Q: What does r²SCAN give for TcNiIr (Cmcm)?
A: The 58.4 nm reflectivity calculated with time-dependent DFT is 23.8 %, the 30.4 nm reflectivity calculated with time-dependent DFT is 0.88 %, the absorption length at 58.4 nm (TDDFT) is 4.5 nm and the absorption length at 30.4 nm (TDDFT) is 15.6 nm.

Task: estimate the r²SCAN result for Hg₂Zn₃C₄N₄Cl₂ (Cm, monoclinic).
Answer: optical permittivity ε_opt 3.01